Simulation summary

Compound; Symmetry; System; Method; Result
ZnZr3; P63/mmc; -; hybrid DFT (HSE06); enthalpy of formation -0.1 eV atom⁻¹
Ca3Al2As4; C2/c; -; hybrid DFT (HSE06); calculated band-gap energy 1.7 eV
Ti6N; P-31m; -; hybrid DFT (HSE06); "elastic tensor component C33 316.8 GPa; elastic tensor component C44 85.79 GPa; ν (Hill average) 0.244; polycrystalline P-wave velocity 7.687 km/s; transverse elastic wave velocity in the polycrystal 4.475 km/s; elastic Debye temperature θD 597.0 K"
ZnSc2ZrN4; I-4; -; r2SCAN0+SOC; calculated band-gap energy 4.7 eV
Cu3PS4; Pmn21; -1.5% biaxial strain in the (010) plane; r2SCAN+D3(BJ); "lowest ω_opt(Γ) (< 0 if imaginary) 66.92 cm-1; ε∞ (isotropic average) 8.708; long-wavelength refractive index n∞ averaged over polarisation directions 2.951"
Ba3SrC8; C2; +3.6% shear strain between [100] and [010]; DFT (PBEsol); "strain energy 2.327 meV per atom; shear stress τ 0.954 GPa"
CsRbCdZn2O4; Cm; -; DFT (r2SCAN); "lowest ω_opt(Γ) (< 0 if imaginary) 38.77 cm-1; ε∞ (isotropic average) 3.826; long-wavelength refractive index n∞ averaged over polarisation directions 1.956"
Ni4InGe3; Im-3m; on the lattice of Ni4AlGe3; DFT (PBEsol); total magnetic moment per atom 0.0 μB/atom
HfIn3N4; Pm-3m; -; DFT (r2SCAN); enthalpy of formation -0.3 eV atom⁻¹
TaPd2P2; P-3m1; -; hybrid DFT (HSE06); calculated band-gap energy 0.0 eV
ZrTi2AlB; P4/mmm; -; r2SCAN+SOC; enthalpy of formation -0.4 eV atom⁻¹
CdI2-type SiS2; P-3m1; +1% uniaxial strain along [11-20], other dimensions held; PBEsol+D3(BJ); lowest ω_opt(Γ) (< 0 if imaginary) 249.4 cm-1